First-principles data

formula & space group & system & theory & result & experiment \\
\hline
Y$_{7}$Mg$_{2}$H$_{10}$ & I4/mmm, no. 139 & - & r²SCAN & density 3.92 g/cm³; energy above competing phases 11 meV/atom; cohesive energy 3.57 eV/atom; states at Fermi level 0.38 per eV per atom & - \\
LaRuF$_{7}$ & Pna2$_{1}$, no. 33 & - & r²SCAN+rVV10 & density 5.11 g/cm³; energy above competing phases 6 meV/atom; cohesive energy 5.00 eV/atom & - \\
Co$_{2}$Ni$_{3}$In & Cm, no. 8 & - & r²SCAN & density 9.03 g/cm³; energy above competing phases 44 meV/atom; cohesive energy 4.35 eV/atom; states at Fermi level 0.54 per eV per atom & - \\
MgHf$_{3}$Mo & P3, no. 143 & - & r²SCAN & density 10.42 g/cm³; energy above competing phases 37 meV/atom; cohesive energy 5.30 eV/atom; states at Fermi level 0.60 per eV per atom & - \\
Al6N4Te3 & Cm & no spin & r²SCAN+rVV10 & density 4.08 g/cm³; cohesive energy 4.78 eV/atom & - \\
Ga$_{2}$GeTe$_{4}$ & P-3m1, no. 164 & - & r²SCAN+rVV10 & density 5.55 g/cm³; energy above competing phases 60 meV/atom; cohesive energy 3.11 eV/atom & - \\
body-centered tetragonal ZnO & - & - & r²SCAN+rVV10 & density 5.53 g/cm³; energy above competing phases 38 meV/atom; cohesive energy 3.89 eV/atom & ZnO (P63mc): density 5.66 g/cm³ (300 K); ZnO (hexagonal, P63mc): cohesive energy 3.7563 eV per atom (0 K) \\
TaCO4 & P42/mnm & - & r²SCAN & density 5.29 g/cm³; energy above competing phases 64 meV/atom; cohesive energy 6.74 eV/atom & - \\
Rb3Na2SiP3 & P21/c & - & LAK & density 2.85 g/cm³; energy above competing phases 15 meV/atom & - \\
Y$_{6}$RhO$_{12}$ & R-3, no. 148 & - & r²SCAN & density 5.39 g/cm³; energy above competing phases 30 meV/atom; cohesive energy 6.57 eV/atom & - \\
AuSe & P4$_{2}$/mmc, no. 131 & no spin & r²SCAN+rVV10 & density 9.34 g/cm³; cohesive energy 3.18 eV/atom; states at Fermi level 0.624 per eV per atom & - \\
epsilon-Bi$_{2}$O$_{3}$ & Pccn, no. 56 & - & r²SCAN+rVV10 & density 8.93 g/cm³; cohesive energy 4.06 eV/atom & Bi2O3 (monoclinic, P21/c): cohesive energy 3.573 eV per atom (0 K); Bi2O3 (α, P21/c): density 9.2 g/cm³ (directly measured density) \\
NaCa$_{5}$MgNi$_{3}$O$_{12}$ & C2, no. 5 & - & r²SCAN & density 4.17 g/cm³; energy above competing phases 20 meV/atom; cohesive energy 5.05 eV/atom & - \\
Ta$_{2}$MoC$_{2}$ & I4/mmm, no. 139 & - & r²SCAN & density 13.23 g/cm³; energy above competing phases 11 meV/atom; cohesive energy 7.91 eV/atom; states at Fermi level 0.33 per eV per atom & - \\
OsSb$_{2}$O$_{7}$ & Pnna, no. 52 & - & r²SCAN+rVV10 & density 8.01 g/cm³; energy above competing phases 89 meV/atom; cohesive energy 4.71 eV/atom; states at Fermi level 0.09 per eV per atom & - \\
SrAlO$_{2}$F & P3, no. 143 & - & r²SCAN & density 3.97 g/cm³; cohesive energy 5.85 eV/atom & - \\
Rh$_{2}$ZrS$_{5}$ & P-1, no. 2 & - & r²SCAN+rVV10 & density 4.96 g/cm³; energy above competing phases 102 meV/atom; cohesive energy 5.10 eV/atom & - \\
BaMg2In2N4 & P42/m & - & r²SCAN & density 5.61 g/cm³; energy above competing phases 51 meV/atom; cohesive energy 3.82 eV/atom & - \\
InSn3Sb & R-3m & - & r²SCAN+rVV10 & density 5.64 g/cm³; energy above competing phases 26 meV/atom; cohesive energy 3.22 eV/atom; states at Fermi level 0.01 per eV per atom & - \\
AlTiSe$_{3}$ & P2$_{1}$/m, no. 11 & - & r²SCAN+U+rVV10 & density 4.43 g/cm³; energy above competing phases 1 meV/atom & - \\
BiCuVO6 & P1 & - & r²SCAN+rVV10 & density 6.10 g/cm³; energy above competing phases 55 meV/atom; cohesive energy 4.77 eV/atom; states at Fermi level 0.05 per eV per atom & - \\
ScNbSe$_{4}$ & P1, no. 1 & - & r²SCAN+rVV10 & density 5.16 g/cm³; energy above competing phases 55 meV/atom; cohesive energy 4.92 eV/atom; states at Fermi level 0.14 per eV per atom & - \\
CuSc$_{2}$O$_{3}$(TeO$_{3}$) & P-1, no. 2 & - & r²SCAN+rVV10 & density 4.79 g/cm³; energy above competing phases 110 meV/atom; cohesive energy 5.59 eV/atom & - \\
MnFeGe$_{2}$ & P6/mmm, no. 191 & - & r²SCAN & density 7.14 g/cm³; energy above competing phases 77 meV/atom; cohesive energy 3.95 eV/atom; states at Fermi level 0.41 per eV per atom & - \\
Mo3CoP4 & Pnnm & - & r²SCAN+rVV10 & density 6.93 g/cm³; energy above competing phases 117 meV/atom; cohesive energy 5.21 eV/atom; states at Fermi level 0.26 per eV per atom & - \\
Cu$_{3}$SF & P-1, no. 2 & - & r²SCAN+rVV10 & density 5.47 g/cm³; energy above competing phases 126 meV/atom; cohesive energy 3.84 eV/atom & - \\
YPO$_{4}$ & P-62m, no. 189 & - & r²SCAN & density 4.04 g/cm³; energy above competing phases 410 meV/atom; cohesive energy 6.04 eV/atom & YPO4 (xenotime, I41/amd): density 4.307 g/cm³ (298 K) \\
FeScW$_{2}$O$_{6}$F$_{6}$ & R3, no. 146 & - & r²SCAN+U+rVV10 & density 5.33 g/cm³; energy above competing phases 38 meV/atom & - \\
Cu2NiWO5 & P4/nmm & - & r²SCAN+U & density 6.03 g/cm³; energy above competing phases 294 meV/atom; states at Fermi level 0.10 per eV per atom & - \\
Cr2Mo4O9 & Pbcn & - & r²SCAN+U & density 6.42 g/cm³; energy above competing phases 62 meV/atom & - \\
MgTaO & Cm, no. 8 & - & r²SCAN & density 9.94 g/cm³; energy above competing phases 49 meV/atom; cohesive energy 6.11 eV/atom; states at Fermi level 0.37 per eV per atom & - \\
InAlNbTe$_{5}$ & P2, no. 3 & - & r²SCAN+rVV10 & density 5.42 g/cm³; energy above competing phases 25 meV/atom; cohesive energy 3.69 eV/atom & - \\